- SrCaAu<sub>2</sub>In<sub>2</sub> (P-3m1, No. 164): PET-OMat-S (machine-learned potential) formation enthalpy -0.7 eV atom⁻¹
- TiNb<sub>2</sub>Si<sub>2</sub> (P4/mbm, No. 127): GGA-PBEsol formation enthalpy -0.8 eV atom⁻¹
- ScSbSe<sub>3</sub> (P2<sub>1</sub>/m, No. 11): SevenNet-l3i5+D3(BJ) (machine-learned potential) formation enthalpy -1.0 eV atom⁻¹
- Li6AsBi (P-6m2): HSE formation enthalpy -0.7 eV atom⁻¹
- Cu<sub>2</sub>ZnZrSSe<sub>3</sub> (P1, No. 1): r²SCAN formation enthalpy -0.8 eV atom⁻¹
- Sc2OsNi (P4/mmm): revTPSS (remark: doubtful: it includes the strain energy of another functional's geometry) formation enthalpy -0.4 eV atom⁻¹
- KReF<sub>6</sub> (Fm-3m, No. 225): SevenNet-0 (machine-learned potential) formation enthalpy -2.4 eV atom⁻¹
- MgSnZnSe<sub>3</sub> (P3m1, No. 156): PET-OMat-S (machine-learned potential) formation enthalpy -0.7 eV atom⁻¹
- Rb2KCu3P2 (R-3m): PBEsol+D3(BJ) (remark: doubtful: it includes the strain energy of another functional's geometry) formation enthalpy -0.2 eV atom⁻¹
- PbSi<sub>5</sub>Ge<sub>6</sub> (C222, No. 21): GGA-PBEsol formation enthalpy 0.1 eV atom⁻¹
- Rb<sub>3</sub>KCu<sub>2</sub>P<sub>2</sub> (Pm, No. 6): r²SCAN formation enthalpy -0.4 eV atom⁻¹
- Ti<sub>6</sub>CuTe<sub>2</sub> (P-62m, No. 189): r²SCAN formation enthalpy -0.4 eV atom⁻¹